TiCu3Al (space group Cmcm) was studied in DFT (PBEsol), where its θD from elastic constants equals 421.7 K.